Simulation summary

crystal, system, functional, remark, result
F_N near the Al₂O₃/GaN(0001) interface, "at a depth of 0.4 Å in GaN, measured from interface 1 between its Ga face (0001) and Al₂O₃", HISS, one site in one model; includes a wider rearrangement of the stack; the same calculation in HSE06 missed its lab check, transition level above valence band of GaN (+2/0) 2.66 eV; transition level above valence band of GaN (0/-2) 3.95 eV
Ga vacancy near the SiO₂/GaN(11̄00) interface, "in GaN, 3.4 Å from interface 2, bonded to 4 N atoms", HSE06, one site in one model; the defect moves or rebonds away from this site; not converged with the cell's size; this method missed its lab check, transition level above valence band of GaN (+4/+3) 0.11 eV; transition level below conduction band of GaN (+4/+3) 3.10 eV; transition level above valence band of amorphous SiO2 (+4/+3) 1.38 eV; transition level below conduction band of amorphous SiO2 (+4/+3) 6.09 eV